DFT results

At the PBEsol on rescaled r2SCAN geometries level, a free-standing 0.48 nm diameter [100] nanowire of AuAl2 in Fm-3m (6 atoms per repeat, as Al4Au2) (remark: not checked against measurements) shows a per-atom excess energy E_exc vs. bulk (0 K) of 1.393 eV per atom and an effective surface energy γ_eff at 0 K (excess energy per nominal area) of 1.48 J/m2.